With r2SCAN meta-GGA, we obtain for the (10-10) surface of Pd3Ni3Ge2Si (space group P-62m) (10.7 Å film) a work function φ of 4.66 eV.
With optB88-vdW, we obtain for a slab cut parallel to the (10-10) plane of TiV2 (ca. 13 Å thick, outermost vanadium exchanged for niobium) a work function φ of 3.60 eV.
With HSEsol, we obtain for the Ti2Nb3Ru5(100) surface (space group No. 12) (6.5 Å thick) a work function φ of 3.66 eV.
Calculations on the AuAg3(010) surface (space group No. 12) (7.2 Å thick) with r2SCAN meta-GGA yield a work function φ of 4.35 eV.
With r2SCAN meta-GGA, we obtain for Bi substituting for S (site 1 of 3) in a sheet of ZrSnTeS3 (1 in 18) (remark: doubtful) a work function φ of 5.21 eV.
Calculations on the Sc2NiIn2Sn4(100) surface (space group No. 65) (8.5 Å thick) with r2SCAN+rVV10 yield a work function φ of 4.31 eV.
With r2SCAN meta-GGA, we obtain for the BaSrAu4(100) surface (space group No. 71) (4.7 Å thick) (remark: doubtful) a work function φ of 3.61 eV.
Calculations on the Ag3Cu7(110) surface (space group No. 99) (7.7 Å thick) with DFT (PBEsol) yield a work function φ of 4.58 eV.
Calculations on the Lu5Ir2(001) surface (space group No. 15) (10.4 Å thick) with DFT (PBEsol) yield a work function φ of 3.42 eV.
Calculations on the LaAlSi2(11-20) surface (space group No. 164) (6.2 Å thick) with r2SCAN+SOC yield a work function φ of 3.82 eV.
Calculations on the IrB3(11-20) surface (space group No. 187) (4.4 Å thick) with DFT-LDA yield a work function φ of 5.60 eV.
Calculations on the (010) surface of AgGa4Al3 (space group C2/m) (5.8 Å film) with mBEEF (remark: doubtful: the cells may differ in a second way, such as a distortion that only some of them made, so their differences needn't come from the stated change) yield a work function φ of 4.42 eV.